At the r2SCAN+rVV10 level, HgSn₃SbAs (#11) shows a resistivity times mean free path along worst axis of 19.5 ×10⁻¹⁶ Ω m². At the r2SCAN level, YNiIn (#189) shows a resistivity times mean free path along worst axis of 19.9 ×10⁻¹⁶ Ω m². According to r2SCAN, Sr₄Pd₂In₃ (#12) has a resistivity times mean free path along worst axis of 43.9 ×10⁻¹⁶ Ω m². At the r2SCAN level, Y6GeC2Se3 (C2/m) shows a resistivity times mean free path along worst axis of 146 ×10⁻¹⁶ Ω m².